Calculated properties

| crystal | space group | system | method | remark | ⁷³Ge Fermi contact hyperfine interaction [MHz] | anisotropic ⁷³Ge hyperfine coupling constant b (A∥ = a + 2b) [MHz] |
|---|---|---|---|---|---|---|
| alpha-Ge | - | interstitial vanadium atom, at the measured lattice, charge +2, spin 3/2, about Td symmetry, nucleus: Ge with 4 Ge at 2.44 to 2.45 Å, 6.19 Å from the atom with the most spin, mean of 12 alike | DD-PBE0 on HSE06 geometries | the isotropic part lacks core polarization | -0.84 | -0.03 |
| zinc-blende SiGe | F-43m, #216 | substitutional Ag on the Si site, an ordered alloy, charge -1, spin 1, about C3v symmetry, nucleus: Ge with 3 Si at 2.36 to 2.37 Å and 1 Ag at 2.44 Å, 2.44 Å from the atom with the most spin | DFT-HSE06 | the ground state is unsure; rough, as it's sensitive to the k-mesh; the isotropic part lacks core polarization | 6.62 | 0.17 |
| α-quartz GeO2 | P3121 | interstitial H next to interstitial H, charge +1, spin 1/2, about C1 symmetry, nucleus: Ge with 4 O at 1.73 to 1.74 Å, 3.3 Å from the atom with the most spin | r2SCAN on HSE06 geometries | this charge is never the stable one; the isotropic part lacks core polarization | -34.8 | -1.15 |